First-principles data

Co(CO)3(NO)* ⟶ Co(CO)2(NO)* + CO* on Al/Co-terminated CoAl(110) with a CH3CH(CH2)CH3 areal density of 2.2 per nm², 0.91 nm² cell | optB88-vdW//rev-vdW-DF2 (remark: the same calculation in rev-vdW-DF2 missed its lab check on clean surfaces' barriers; the saddle is mainly another motion than the bond's breaking; the clean surface's value is doubtful; it binds differently on the clean surface) | energy of the transition state less that on the clean surface, both relative to the gas: -0.30 eV
the reaction Mo((CH3)3CN)2(N(CH3)2)2* → Mo((CH3)3CN)(N(CH3)2)2* + (CH3)3CN* on Mo(321) precovered with 5.4 CO per nm², 1.67 nm² cell | rev-vdW-DF2 (remark: this method missed its lab check on clean surfaces' barriers; the barrier may be far too high, as the path may not begin at the reactant's lowest pose; the layer rearranges into a higher form than its reference, and a lower one may exist; the clean surface's value is doubtful) | energy of the transition state less that on the clean surface, both relative to the gas: 1.73 eV
reaction Si2H6* → 2 SiH3* on Si-terminated IrSi(011) (axes b < a < c) precovered with 7.6 Si per nm², 1.57 nm² cell | optB88-vdW//rev-vdW-DF2 (remark: the same calculation in rev-vdW-DF2 missed its lab check on clean surfaces' barriers; it binds differently on the clean surface; the clean surface's value is doubtful) | energy of the transition state less that on the clean surface, both relative to the gas: 0.00 eV
reaction Ru(EtCp)(dmpd)* → Ru(dmpd)* + (EtCp)* on Ru(0001) precovered with 7.5 NH per nm², 1.59 nm² cell, dmpd: 2,4-dimethylpentadienyl | RPBE//rev-vdW-DF2 (remark: the layer has a lower arrangement that the search missed; DFT didn't follow the whole path; it binds differently on the clean surface; the clean surface's value is doubtful) | energy of the transition state less that on the clean surface, both relative to the gas: 1.39 eV
the reaction Al(CH3)2Cl* → Al(CH3)2* + Cl* on Al-terminated Al3Ta(110) precovered with 8.6 CH3O per nm², 1.4 nm² cell | r2SCAN+rVV10//rev-vdW-DF2 (remark: the same calculation in rev-vdW-DF2 missed its lab check on clean surfaces' barriers; the layer has a lower arrangement that the search missed; the saddle has no imaginary mode on a rigid slab; the surface itself rearranges; the layer rearranges into a higher form than its reference, and a lower one may exist; it binds differently on the clean surface; the clean surface's value is doubtful) | energy of the transition state less that on the clean surface, both relative to the gas: 2.57 eV
reaction Ni(CH2CHCH2)(Cp)* → Ni(CH2CHCH2)* + (Cp)* on Ni/Si-terminated NiSi(111) precovered with 3.5 CH3 per nm², 1.16 nm² cell | r2SCAN+rVV10//rev-vdW-DF2 (remark: the same calculation in rev-vdW-DF2 missed its lab check on clean surfaces' barriers; the barrier may be far too high, as the path may not begin at the reactant's lowest pose; the layer rearranges into a higher form than its reference, and a lower one may exist; the clean surface was searched harder than the layer; the clean surface's value is doubtful; it binds differently on the clean surface) | energy of the transition state less that on the clean surface, both relative to the gas: 1.19 eV
reaction Ni(iPr-amd)2* → Ni(iPr-amd)* + iPr-amd* on Al/Ni-terminated NiAl(110) precovered with 7.3 CH3 per nm², 1.64 nm² cell, iPr-amd: N,N'-diisopropylacetamidinate | RPBE//rev-vdW-DF2 (remark: the barrier may be too high, as the path starts above the reactants' lowest state; the clean surface was searched harder than the layer; only an estimate, as no saddle converged; it binds differently on the clean surface) | energy of the transition state less that on the clean surface, both relative to the gas: 3.39 eV
reaction Ir(MeCp)(cod)* → Ir(MeCp)* + cod* on Ir(111) precovered with 1.2 (MeCp) per nm², 1.61 nm² cell, cod: 1,5-cyclooctadiene | optB88-vdW//rev-vdW-DF2 (remark: the same calculation in rev-vdW-DF2 missed its lab check on clean surfaces' barriers; a lower path, on which other bonds change too, may exist; DFT didn't follow the whole path; it binds differently on the clean surface; the clean surface's value is doubtful) | energy of the transition state less that on the clean surface, both relative to the gas: 0.47 eV
splitting of N2* into 2 N* on Si-terminated NbSi2(10-12) with Si precoverage of 15.6 per nm², 1.53 nm² cell | RPBE//rev-vdW-DF2 (remark: the layer has a lower arrangement that the search missed; the barrier may be far too high, as the path may not begin at the reactant's lowest pose; the layer is metastable; it binds differently on the clean surface) | energy of the transition state less that on the clean surface, both relative to the gas: 0.48 eV
reaction SiH3CH3* → CH3* + SiH3* on Si-terminated MnP-type RhSi(011) (axes b < a < c) precovered with 4.4 PF3 per nm², 1.58 nm² cell | r2SCAN+rVV10//rev-vdW-DF2 (remark: the same calculation in rev-vdW-DF2 missed its lab check on clean surfaces' barriers; only an estimate, as no saddle converged; it binds differently on the clean surface) | energy of the transition state less that on the clean surface, both relative to the gas: 0.58 eV
dissociation of adsorbed Si3H8 into SiH3SiHSiH3* and H* on Si-terminated TaSi2(10-12) bearing 7.9 CH3O per nm², 1.53 nm² cell | r2SCAN+rVV10//rev-vdW-DF2 (remark: the same calculation in rev-vdW-DF2 missed its lab check on clean surfaces' barriers; the layer has a lower arrangement that the search missed; the surface itself rearranges; counts from the reactant's rearranged layer; the top may be too high, as its layer is in a higher form than the reactant's; the search may have missed a lower arrangement of the layer; may include a further rebuilding of the surface; getting through the layer probably has a higher barrier; only an estimate, as no saddle converged; it binds differently on the clean surface; further bonds break past the saddle) | energy of the transition state less that on the clean surface, both relative to the gas: 2.00 eV
reaction AlI3* → AlI2* + I* on Al-terminated θ-CuAl2(001) precovered with 2.2 acac per nm², 1.83 nm² cell, acac: acetylacetonate | rev-vdW-DF2 (remark: this method missed its lab check on clean surfaces' barriers; the layer has a lower arrangement that the search missed; the surface itself rearranges; the layer rearranges into a higher form than its reference, and a lower one may exist; the clean surface's cell may differ in width; the clean surface's value is doubtful) | energy of the transition state less that on the clean surface, both relative to the gas: 0.90 eV
reaction SiH3N(CH3)2* → SiH2N(CH3)2* + H* on Si-terminated PtSi(011) (axes b < a < c) precovered with 6.3 Cl per nm², 1.58 nm² cell | RPBE//rev-vdW-DF2 (remark: it binds differently on the clean surface) | energy of the transition state less that on the clean surface, both relative to the gas: 2.34 eV
the reaction SiH3N(CH3)2* → N(CH3)2* + SiH3* on Si-terminated CoSi2(111) precovered with 16.1 Si per nm², 1.12 nm² cell | RPBE//rev-vdW-DF2 (remark: the clean surface's value is doubtful) | energy of the transition state less that on the clean surface, both relative to the gas: 0.05 eV
reaction Sc(Me-amd)Cp2* + H* → ScCp2* + HMe-amd* on Al/Sc-terminated Al3Sc(111) precovered with 6.9 H per nm², 2.03 nm² cell, HMe-amd: N,N'-dimethylacetamidine, Me-amd: N,N'-dimethylacetamidinate | r2SCAN+rVV10//rev-vdW-DF2 (remark: the same calculation in rev-vdW-DF2 missed its lab check on clean surfaces' barriers; the layer rearranges into a higher form than its reference, and a lower one may exist; the search may have missed a lower arrangement of the layer; only an estimate, as no saddle converged; the clean surface's cell may differ in width; the clean surface's value is doubtful) | energy of the transition state less that on the clean surface, both relative to the gas: 0.44 eV
the reaction Ti(N(CH3)2)3(Cp)* → Ti(cyclo[CCHCHCHCH])(N(CH3)2)3* + H* on Si-terminated C54-TiSi2(111) precovered with 4.4 I per nm², 1.82 nm² cell | rev-vdW-DF2 (remark: this method missed its lab check on clean surfaces' barriers; the layer rearranges into a higher form than its reference, and a lower one may exist; the clean surface was searched harder than the layer; it binds differently on the clean surface) | energy of the transition state less that on the clean surface, both relative to the gas: 0.67 eV
the reaction Rh(acac)(cod)* + O* → Rh(cod)* + CH3C(O)2CHC(CH3)O* on Rh(211) precovered with 7.9 O per nm², 1.78 nm² cell, acac: acetylacetonate, cod: 1,5-cyclooctadiene | optB88-vdW//rev-vdW-DF2 (remark: the same calculation in rev-vdW-DF2 missed its lab check on clean surfaces' barriers; the layer rearranges into a higher form than its reference, and a lower one may exist; the clean surface's value is doubtful; the clean surface was searched harder than the layer; only an estimate, as no saddle converged; it binds differently on the clean surface; the clean surface's cell may differ in width) | energy of the transition state less that on the clean surface, both relative to the gas: 2.45 eV
elementary step SiH2I2* → SiH2I* + I* on RuSi(110) (CsCl structure, Ru/Si termination) precovered with 14.4 Si nm⁻², 0.97 nm² cell | r2SCAN+rVV10//rev-vdW-DF2 (remark: the same calculation in rev-vdW-DF2 missed its lab check on clean surfaces' barriers; it binds differently on the clean surface; the clean surface's value is doubtful) | energy of the transition state less that on the clean surface, both relative to the gas: 2.12 eV
SiH3CH3(ads) → SiH2CH3(ads) + H(ads) on NiSi2(111) (Si termination, Cl precoverage 9.5 nm⁻²), 1.15 nm² cell | optB88-vdW//rev-vdW-DF2 (remark: the same calculation in rev-vdW-DF2 missed its lab check on clean surfaces' barriers; the surface itself rearranges; the layer rearranges into a higher form than its reference, and a lower one may exist; it binds differently on the clean surface) | energy of the transition state less that on the clean surface, both relative to the gas: 0.98 eV
elementary step Mo(CO)6* → Mo(CO)5* + CO* on the Si-terminated tetragonal MoSi2(112) slab bearing 4.8 CH3 species per nm², 1.65 nm² cell | r2SCAN+rVV10//rev-vdW-DF2 (remark: the same calculation in rev-vdW-DF2 missed its lab check on clean surfaces' barriers; the surface itself rearranges; the layer rearranges into a higher form than its reference, and a lower one may exist; it binds differently on the clean surface) | energy of the transition state less that on the clean surface, both relative to the gas: 2.47 eV
Ti(CH3)Cl3* → Ti(CH3)Cl2* + Cl* on Al-terminated Al3Ti(110) with 17.1 Al/nm² preadsorbed, 1.4 nm² cell | rev-vdW-DF2 (remark: this method missed its lab check on clean surfaces' barriers; the clean surface was searched harder than the layer; DFT didn't follow the whole path; it binds differently on the clean surface) | energy of the transition state less that on the clean surface, both relative to the gas: 1.35 eV
WCl6* → WCl5* + Cl* on the Si-terminated tetragonal WSi2(112) surface with 4.8 CH3/nm² preadsorbed, 1.24 nm² cell | RPBE//rev-vdW-DF2 (remark: the barrier may be too high, as the path starts above the reactants' lowest state; the layer rearranges into a higher form than its reference, and a lower one may exist; it binds differently on the clean surface) | energy of the transition state less that on the clean surface, both relative to the gas: 2.17 eV
decomposition of HBr* to Br* and H* on the (110) surface of Mo3Si, Si-terminated and precovered with 7.4 Br per nm², 1.35 nm² cell | rev-vdW-DF2 (remark: this method missed its lab check on clean surfaces' barriers; the layer rearranges into a higher form than its reference, and a lower one may exist; it binds differently on the clean surface) | energy of the transition state less that on the clean surface, both relative to the gas: 1.12 eV
surface reaction Si2Cl6* → SiCl2SiCl3* + Cl* on the (100) face of δ-Ni2Si (lattice axes ordered b < a < c) with Ni termination and 22.9 preadsorbed Ni per nm², 1.05 nm² cell | optB88-vdW//rev-vdW-DF2 (remark: the same calculation in rev-vdW-DF2 missed its lab check on clean surfaces' barriers; the saddle is mainly another motion than the bond's breaking; the clean surface's value is doubtful) | energy of the transition state less that on the clean surface, both relative to the gas: -0.38 eV